## alpha-FeBiO3
SCAN+rVV10 results
highest spin magnetic moment among all atomic sites: 3.952 μB
measured: ordered moment 3.7 μB (perovskite, for Fe, neutron diffraction)

## TaPt (space group Pmma), (001) surface, 19.9 Å film
HSE results
remark: doubtful: it includes the strain energy of another functional's geometry
surface energy: 2.54 J m-2

## rhombohedral SrLi4As2 (space group #166)
GGA-PBEsol results
lowest Γ-point phonon frequency excluding acoustic modes (imaginary reported as negative): 89.35 cm⁻¹

## monoclinic BiLa2O5 (space group #5), neutral native O interstitial, 32-atom supercell, referenced to the pure elements
HSE results
remark: doubtful: a reported test of magnetic order or of stability may not show what is said of it
E_form: -0.84 eV

## triclinic Cs2GeSe4 (space group #2), neutral Cs-site vacancy (site 2 of 2), cell size N_atoms = 28
WC results
theoretical max. energy gap near E_F: 1.762 eV
theoretical highest occupied to lowest unoccupied eigenvalue gap: 0.000 eV

## BaSrMgGa2As4 (space group Cm)
GGA-PBEsol results
E_form: -0.71 eV/atom

## antiferroelectric KCN, (001)-oriented surface, 15.8 Å slab
MVS results
electron affinity χ: 1.44 eV

## IrCoNi4Al6 (space group I4mm), neutral Ni-on-Al antisite (next to 6 Al, 2 Co, 2 Ir and 4 Ni), 24-atom cell
r²SCAN results
mean radial shift ⟨Δr⟩ of the defect's first neighbours (negative if inward): -0.007 Å
largest host-atom relaxation distance: 0.059 Å

## orthorhombic TiSi (space group #65)
GGA-PBEsol results
remark: doubtful: a label or description may not fit the structure that was computed
atomic volume: 14.2 Å3/atom

## tetragonal Al2AgTi (space group #99), (110)-oriented surface, 4.2 Å slab
MS-B86bl results
electron work function: 3.98 eV

## Hf3ZrS7Se (space group Pm), neutral S vacancy (site 4 of 7), 24-atom cell, from the pure elements
rVV10 results
remark: doubtful
E_form: 4.29 eV

## cubic CoFe7 (space group #225)
HISS results
magnetization M: 2.64 μ_B/atom

## Pt3Ag2, (0001) film, about 12 Å thick
rev-vdW-DF2 results
electron work function: 6.15 eV

## orthorhombic Sn6Au2Mn (space group #71)
GGA-PBEsol results
theoretical band gap: 0.00 eV

## HfZr2SnSe8 (space group P-3m1), Pb substituting for Sn, 1 in 4
optB88-vdW results
theoretical highest occupied to lowest unoccupied eigenvalue gap: 0.000 eV

## LiCO2 (space group P21/c), neutral C vacancy, 32-atom cell
HSE results
theoretical max. energy gap near E_F: 4.411 eV
theoretical highest occupied to lowest unoccupied eigenvalue gap: 4.411 eV

## SnZnS2 (space group P63mc), sheet, 4 layers
r²SCAN+rVV10 results
mean distance to the closest neighbouring atom: 2.426 Å
z_max − z_min of the atomic positions: 27.23 Å
average layer-to-layer distance: 7.567 Å

## monoclinic HfCu2SSe2 (space group #12)
PET-MAD-S 1.6+D3(BJ) (machine-learned potential) results
bulk modulus B: 60 GPa

## monoclinic Ni7Pd2Fe (space group #10), Co-on-Pd substitution, sublattice concentration 1/6
HSE results
remark: doubtful: the cells may be in different spin or electronic states, so their differences needn't come from the stated change
total spin magnetic moment of the cell: 31.7 μB

## tetragonal InZnSr4 (space group #123)
SOGGA results
average DOS within approximately ±0.2 eV of the Fermi level: 0.821 states/eV per atom

## Y2FeCo3 (space group P63/mmc), (10-10) surface, 13.2 Å film
r²SCAN results
average DOS within approximately ±0.2 eV of the Fermi level: 0.790 states/eV per atom
spin polarization near the Fermi level: -39.25 %
highest spin magnetic moment among all atomic sites: 2.685 μB

## tetragonal Fe4MoV5 (space group #123), (110)-oriented surface, 4.1 Å slab
PBEsol+DMFT results
long-time d-shell moment in the paramagnet (maximum over sites): 0.666 μB
highest instantaneous on-site magnetic moment of the d electrons: 2.051 μB
m*/m_band: 1.599

## orthorhombic CuPd4 (space group #69)
HSE results
theoretical band gap: 0.00 eV

## trigonal ordered Ba0.5Sr0.5SO4 (space group #164)
HSE results
theoretical max. energy gap near E_F: 6.800 eV
theoretical highest occupied to lowest unoccupied eigenvalue gap: 6.800 eV